1. Mg5Rh6Sn (space group No. 12), neutral rhodium vacancy defect (Vac_Rh) (next to 6 Mg and 2 Sn), pure-element reservoirs, 36-atom supercell: GAM (remark: doubtful: it includes the strain energy of another functional's geometry) ΔE_f 2.26 eV
2. Ge7S2Se2Te3 (space group No. 8), neutral copper in an interstitial position (Cu_i), pure-element reservoirs, 56-atom supercell: PET-MAD-S 1.6 (machine-learned potential) ΔE_f 0.97 eV
3. Cd3Hg3S4Se2 (space group P3m1), neutral Cd vacancy (next to 3 S and 1 Se), 36-atom cell, from the pure elements: r²SCAN ΔE_f 4.07 eV
4. La3Zn8In3 (space group No. 12), neutral oxygen in an interstitial position (O_i), pure-element reservoirs, 28-atom supercell: MACE-MPA-0 (machine-learned potential) (remark: doubtful) ΔE_f -3.36 eV
5. Y2Sc2O (space group No. 123), neutral scandium vacancy defect (Vac_Sc) (12-fold site), pure-element reservoirs, 30-atom supercell: r²SCAN+rVV10 ΔE_f 1.90 eV
6. RbVBr3 (space group No. 194), neutral rubidium vacancy defect (Va_Rb), pure-element reservoirs, 30-atom supercell: SevenNet-l3i5 (machine-learned potential) ΔE_f 2.00 eV
7. Ag12InSn3 (space group No. 123), neutral silver vacancy defect (Vac_Ag) (site 3 of 5), pure-element reservoirs, 32-atom supercell: HSE06 (remark: doubtful: it includes the strain energy of another functional's geometry) ΔE_f 0.66 eV
8. RbNaIrF6 (space group No. 149), neutral lithium in an interstitial position (Li_i), pure-element reservoirs, 27-atom supercell: LDA (remark: doubtful: it includes the strain energy of another functional's geometry) ΔE_f -3.94 eV
9. Pd3Cu13 (space group Amm2), neutral Cu-on-Pd antisite (next to 11 Cu and 1 Pd), 32-atom cell, Pd-rich: PBEsol ΔE_f 0.43 eV
10. La2Zn7Ga (space group No. 115), neutral zinc vacancy defect (Vac_Zn) (site 4 of 5), pure-element reservoirs, 30-atom supercell: r²SCAN+SOC (remark: doubtful: it includes the strain energy of another functional's geometry) ΔE_f 1.40 eV
11. Zr4InC2S (space group No. 187), neutral carbon self-interstitial (C_i), pure-element reservoirs, 32-atom supercell: PBEsol ΔE_f 2.34 eV
12. Ti3Cu2O (space group No. 213), neutral oxygen self-interstitial (O_i), pure-element reservoirs, 24-atom supercell: LDA (remark: doubtful: it includes the strain energy of another functional's geometry) ΔE_f -3.89 eV
13. Mg2LaNi9 (space group No. 166), neutral nickel vacancy defect (Vac_Ni) (site 1 of 3), pure-element reservoirs, 36-atom supercell: PBEsol ΔE_f 1.70 eV
14. MgHg2Zn3Te6 (space group No. 156), neutral zinc vacancy defect (Vac_Zn) (site 3 of 3), pure-element reservoirs, 48-atom supercell: PET-MAD-S 1.6+D3(BJ) (machine-learned potential) ΔE_f 2.22 eV
15. Hf2ZrInC (space group No. 123), neutral hafnium vacancy defect (Vac_Hf), pure-element reservoirs, 30-atom supercell: HSE06 (remark: doubtful: it includes the strain energy of another functional's geometry) ΔE_f 1.84 eV
16. Pt5S5Se3Te2 (space group No. 156), neutral tellurium vacancy defect (Vac_Te) (site 2 of 2), pure-element reservoirs, 45-atom supercell: r²SCAN+D3(BJ) ΔE_f 1.53 eV
17. BaLaAgS3 (space group No. 11), neutral lanthanum vacancy defect (Vac_La), pure-element reservoirs, 24-atom supercell: r²SCAN ΔE_f 8.89 eV
18. In3GaAs3Sb (space group R3m), neutral In-on-Sb antisite, 32-atom cell, from the pure elements: MS-PBEl (remark: doubtful: it includes the strain energy of another functional's geometry) ΔE_f 1.24 eV
19. Ru2NiAgAl6 (space group No. 38), neutral ruthenium vacancy defect (Vac_Ru) (next to 1 Ag, 9 Al and 4 Ru), pure-element reservoirs, 30-atom supercell: HSE06 (remark: doubtful: it includes the strain energy of another functional's geometry) ΔE_f 2.55 eV
20. FePdNi6 (space group No. 187), neutral nickel vacancy defect (Vac_Ni) (site 2 of 2), pure-element reservoirs, 24-atom supercell: r²SCAN (remark: doubtful: it includes the strain energy of another functional's geometry) ΔE_f 1.25 eV
21. Ba2AgIn3Sn4 (space group No. 115), neutral indium vacancy defect (Vac_In) (4-fold site), pure-element reservoirs, 30-atom supercell: HSE06 (remark: doubtful: it includes the strain energy of another functional's geometry) ΔE_f 0.08 eV
22. Sr3Bi2 (space group No. 167), neutral hydrogen in an interstitial position (H_i), 30-atom simulation cell, Bi-rich chemical potentials: HSE06 (remark: doubtful: it includes the strain energy of another functional's geometry) ΔE_f 0.92 eV
23. La2Pd5Ge2 (space group No. 123), neutral palladium vacancy defect (Vac_Pd) (12-fold site), pure-element reservoirs, 36-atom supercell: AM05 (remark: doubtful: it includes the strain energy of another functional's geometry) ΔE_f 1.24 eV
24. Hf2Cu3Ga (space group No. 69), neutral gallium-on-hafnium antisite (Ga_Hf) (next to 10 Cu, 2 Ga and 2 Hf), pure-element reservoirs, 36-atom supercell: BEEF-vdW (remark: doubtful: it includes the strain energy of another functional's geometry) ΔE_f 0.67 eV